compound  symmetry  case  method  ρph(300 K) in the ab plane [μΩ cm]  c-axis electron-phonon resistivity at 300 K [μΩ cm]  dimensionless electron–phonon coupling λel-ph  300 K electron mean free path [nm]
RhPdCaP2  I-4m2  on the lattice of CaPdNiP2  PBEsol  40.37  11.87  0.323  9.823
SnPt6Mg  P4/mmm  -  r2SCAN  28.59  28.23  0.463  4.565